Simulation summary

transition-state theory on ωB97M-V//r2SCAN+rVV10 predicts that the reaction PH2(tBu) → C4H10P* + H* (by P-H scission, with the H going to the surface's O, opening one of the surface's Si-O bonds; PH2(tBu) = (tert-butyl)phosphine) on methylated a-SiO₂ representing SiOCH, with surface densities of 2.8 nm⁻² for Si-CH₃ and 1.4 nm⁻² for OH (1.45 nm² cell, gas at 10 Pa) (remark: r2SCAN+rVV10 missed its lab check on sticking probabilities; one patch of a glass that a learned potential made; the product can fall back, so it assumes a further step that takes 1 s; the slab may have a lower form; with estimated vibrations) has a log10 of the site-normalized net reaction rate in s⁻¹ at 150 °C, with competing channels neglected of -34.2, a log10 of the site-normalized net reaction rate in s⁻¹ at 250 °C, with competing channels neglected of -30.5, a log10 of the site-normalized net reaction rate in s⁻¹ at 350 °C, with competing channels neglected of -27.9 and a log10 of the site-normalized net reaction rate in s⁻¹ at 450 °C, with competing channels neglected of -26.0.